{"compound": "yttrium zinc telluride (Y6ZnTe2)", "space_group": "P-62m, #189", "system": "substitutional Se impurity at the Te site, substitution level 1/6", "method": "r2SCAN+SOC", "density of states within about 0.4 eV of the Fermi energy [states/eV per atom]": 1.166}
{"compound": "chalcopyrite CuBSe2", "space_group": "I-42d", "system": "Ga substituting for Cu, 1 in 8", "method": "DFT (r2SCAN)", "energy of substitution [eV]": 2.61}
{"compound": "Mg-In-Bi compound Mg2InBi", "space_group": "P4/mmm, #123", "system": "substitutional P impurity at the Bi site, substitution level 1/8", "method": "DFT (r2SCAN)", "unit-cell edge length a [Å]": 4.845, "cell parameter along the c axis [Å]": 4.158, "avg. dopant–NN distance (12 neighbors) [Å]": 3.114, "volumetric strain based on volume per atom [%]": -2.052}
{"compound": "Mn-Sn-Ni compound MnSnNi6", "space_group": "Fm-3m, #225", "method": "rSCAN", "remark": "doubtful: it includes the strain energy of another functional's geometry", "heat of formation [eV atom⁻¹]": -0.14}
{"compound": "zinc vanadium oxide (ZnVO3)", "space_group": "Cmcm, #63", "system": "(010) face, 5.1 Å thick film", "method": "r2SCAN+rVV10", "remark": "doubtful: it includes the strain energy of another functional's geometry", "surface energy γ [J m-2]": 0.89}
{"compound": "CuZnBi", "space_group": "F-43m", "system": "Te substituting for Bi, 12.5% Te", "method": "DFT (r2SCAN)", "density of states within about 0.4 eV of the Fermi energy [states/eV per atom]": 0.287}
{"compound": "Pd-Ni-Ga-Al compound PdNi3Ga3Al", "space_group": "R3, #146", "system": "neutral C interstitial, supercell size: 32 atoms, reference: pure elements", "method": "DFT (PBEsol)", "E_form [eV]": 2.91}
{"compound": "hafnium niobium titanium carbide (HfNbTi3C5)", "space_group": "I4mm, #107", "system": "neutral Ti vacancy defect (site 2 of 3), supercell size: 50 atoms, reference: pure elements", "method": "PET-MAD-S 1.6 (machine-learned potential)", "remark": "doubtful: the cell's symmetry or starting geometry may have kept it from a lower structure", "E_form [eV]": 8.69}